{"compound": "Ca3 Hf2 N6 Zr1", "space_group": "C2/m, #12", "method": "r2SCAN shifted to the HSE06 gap", "calculated absorption onset energy minus bandgap [eV]": 0.83, "absorption threshold for vertical transitions at α = 10 μm⁻¹ [eV]": 2.38, "direct-transition absorption coefficient α(589 nm) [per μm]": 0.00, "ideal solar conversion efficiency of a 0.5 micron thick PV cell without phonon-assisted absorption [%]": 9.7}
{"compound": "Ac1 Al1 Ga1 H1", "space_group": "P3m1, #156", "method": "r2SCAN shifted to the HSE06 gap", "calculated absorption onset energy minus bandgap [eV]": 0.76, "absorption threshold for vertical transitions at α = 10 μm⁻¹ [eV]": 1.13, "direct-transition absorption coefficient α(589 nm) [per μm]": 74, "ideal solar conversion efficiency of a 0.5 micron thick PV cell without phonon-assisted absorption [%]": 2.3}